Q: What does HSE06 + transition-state theory with a kT/h prefactor give for regular network Si-O bond near the interface of a-SiO2 with an a-HfO2 overlayer (1.3 Å into the amorphous SiO2 from interface 1, total charge 0, reaction: Si-O + H2 → Si-H + H-O) (remark: one path at one site in one model; the products have a lower arrangement; not checked against measurements)?
A: The log10 of the ZPE-corrected reverse rate constant in s⁻¹ at 125 °C is 1.7 and the log10 of the ZPE-corrected reverse rate constant in s⁻¹ at 400 °C is 6.5.

Q: What does HSE06 + transition-state theory with a kT/h prefactor give for a regular Si-Si bond near the interface of SiO2 on Si(001) (0.2 Å into the amorphous SiO2 from interface 2, total charge 0, reaction: Si-Si + HCl → Si-Cl + H-Si) (remark: one path at one site in one model; an end point may not be fully relaxed; more than one step, with one saddle converged; the path dips below its end; not checked against measurements)?
A: The log10 of the ZPE-corrected reverse rate constant in s⁻¹ at 125 °C is 3.0 and the log10 of the ZPE-corrected reverse rate constant in s⁻¹ at 400 °C is 7.3.

Task: estimate the r2SCAN + transition-state theory with a kT/h prefactor result for an O dangling bond (backed by one Si) near the interface of SiO2 on Si0.75Ge0.25(001) strained to Si (5.3 Å into the amorphous SiO2 from interface 1, total charge 0, reaction: O-H + H′2 → O-H′ + HH′) (remark: one path at one site in one model; the products have a lower arrangement; the same calculation in HSE06 missed its lab check).
Answer: log10 of the ZPE-corrected reverse rate constant in s⁻¹ at 125 °C -22.2 and log10 of the ZPE-corrected reverse rate constant in s⁻¹ at 400 °C -7.6

Q: What does RPBE + transition-state theory with a kT/h prefactor give for a near-interface dangling-bond defect on a Si atom bonded to three C atoms, in SiO2 on the polar (0001)/(000-1) surfaces of 4H-SiC (0.8 Å into the 4H-SiC from interface 1, the Si face, (0001), of 4H-SiC against SiO2, total charge 0, reaction: Si• + HCl → Si-Cl + H) (remark: one path at one site in one model; the released atom ends up bonded, not free; not checked against measurements)?
A: The log10 of the ZPE-corrected reverse rate constant in s⁻¹ at 125 °C is -11.1 and the log10 of the ZPE-corrected reverse rate constant in s⁻¹ at 400 °C is -1.1.